First-principles data

When Si2N2O (space group Cmc21) (-3% biaxial strain in the (001) plane, other dimensions held) is calculated with PBEsol, the lowest zone-center optical phonon frequency (negative if imaginary) is 201.3 cm^-1, the average ε∞ is 3.465 and the long-wavelength refractive index n∞ averaged over polarisation directions is 1.861. Experiment gives unstrained Si2N2O (sinoite, Cmc21) a refractive index of 1.855 (at 589 nm, greatest principal value).
When PbTiO2S (space group Amm2) is calculated with PBE, the atomic volume is 16 Å^3/atom.
When WSSe (space group P-3m1) is calculated with GFN1-xTB (tight binding), the effective mass of electrons is 0.97 m_e.
When CuZn4O5 (space group R3m) is calculated with BLYP, the density of states within about 0.2 eV of the Fermi energy is 0.353 states/eV per atom and the largest single-site spin moment (m_max) is 0.003 Bohr magnetons.